## MoO6TaV2 (R3)
DFT (PBEsol) results
remark: doubtful: the cell and its end members may not have kept one structure
mixing energy relative to V3MoO6 and Ta3MoO6 in the R3 structure: -18.48 meV per atom

## Ta2VMoO6 (R3)
WC results
remark: doubtful: it includes the strain energy of another functional's geometry
mixing energy relative to V3MoO6 and Ta3MoO6 in the R3 structure: -60.38 meV per atom